DFT results

Ba1 Cr1 F7 in P2$_{1}$/c, #14 by r2SCAN+U => atomic volume 14.2 Å3/atom
Cd1 Cu2 S3 Si1 Te1 (120) surface in Pmn2$_{1}$, #31 by DFT-r2SCAN => specific surface energy 0.36 J/m²